Calculated properties

At the transition-state theory on ωB97M-V//r2SCAN+rVV10 level, the reaction O-H* + Hf(NMe2)4 → O-Hf(NMe2)3* + HNMe2 (Hf(NMe2)4 = tetrakis(dimethylamido)hafnium) at a full inhibitor layer of methanesulfonic acid (bound by MeSO3H + OH* → CH3SO3* + H2O; 3.4 per nm²) on a-SiO2 with an OH site density of 4.1 sites/nm² (1.45 nm² supercell, gas pressure 10 Pa) (remark: not checked against measurements; from a constrained structure, not a true saddle; one patch of a glass that a learned potential made; the slab has a lower form; with estimated vibrations) shows a log10 of the net rate per site in s⁻¹, ignoring competing reactions (150 °C) of -12.6, a log10 of the net rate per site in s⁻¹, ignoring competing reactions (250 °C) of -11.2 and a log10 of the net rate per site in s⁻¹, ignoring competing reactions (350 °C) of -10.3.

At the DFT-HSE06 level, wurtzite AlN with Zn on 8.33% of the cation sites and Ti on 8.33% of the cation sites (stress-free, one quasi-random Al40Zn4Ti4N48 cell) (remark: this method missed its lab check) shows a theoretical band gap (counting any defect levels) of 3.07 eV.

At the r2SCAN-D4//ωB97X-D3(BJ) level, the ligand-exchange pathway from Nb(CH3)3Cl2 + Si2H6 to NbH(CH3)2Cl2 + CH3SiH2SiH3 in the gas phase (remark: not checked against measurements) shows a reaction enthalpy at 298 K of -5.8 kJ/mol.

According to HSE06 on r2SCAN geometries, an In atom (bonded to 5 O; 2.49 Å from the defect) at interstitial H (charge +1; as a hydroxyl; nearest metals In at 2.5 Å, Ga at 2.5 Å, In at 2.6 Å, Ga at 3.0 Å and Ga at 3.0 Å) in amorphous multicomponent oxide with In, Ga and Zn cations in a mole ratio of 1:2:1 (remark: such values missed their lab check, which had only other elements; a learned potential made the glass; includes a lasting rearrangement of the glass) has a quadrupole coupling C_Q of ¹¹⁵In of -223 MHz.

At the DFT-r2SCAN level, an In atom (bonded to 5 O; 2.62 Å from the defect) at an O vacancy holding two H (charge 0; as two H on metals; the missing O was bonded to 2 Ga and 1 Zn; nearest metals Ga at 1.9 Å, Zn at 2.1 Å, Ga at 2.2 Å, In at 3.4 Å and Ga at 3.7 Å) in underdense amorphous InGaZnO4 of density 5.24 g/cm³ (remark: such values missed their lab check, which had only other elements; a learned potential made the glass) shows a quadrupole coupling C_Q of ¹¹⁵In of -204 MHz and a field-gradient asymmetry η of 0.78.

According to ωB97M-V//r2SCAN+rVV10, a full inhibitor layer of methoxytrimethylsilane (bound by SiMe3(OMe) + H* → SiC3H9* + CH4O) on a-HfO2 with an OH site density of 6.7 sites/nm² (2.5 molecules per nm² in a 1.19 nm² surface cell) (remark: r2SCAN+rVV10 missed its lab check on layers' densities and losses; one patch of a glass that a learned potential made) has a mean reaction energy per molecule of -0.42 eV and a reaction energy of putting back the most weakly held molecule of -0.28 eV.

At the PBEsol ΔSCF on r2SCAN+rVV10 geometries level, a surface Co atom (bonded to H and 9 Co, and to P of the adsorbate; 0.1 Å above the adsorbate-free surface's top heavy atom; one of 2 alike) beside reacted PH3 (split into PH2 (on Co) and H (on Co)) on bare Co(0001) (coverage 1.19 per nm²) (remark: its lab check passed, but had no case like this; its calibration, in a metal, may not carry over; other products may be lower; about the mean of a spin-split line) shows a core-level Co 2p3/2 binding energy (from the Fermi level, calibrated to one measured line) of 778.30 eV.

According to B2GP-PLYP-D3(BJ)//ωB97X-D3(BJ), dissociative electron ionisation of an isolated SiH3(NSi2H6) molecule giving neutral SiH2(NSi2H6), H⁺ and 2 outgoing electrons (remark: not checked against measurements) has a thermochemical threshold energy at 0 K of 17.36 eV.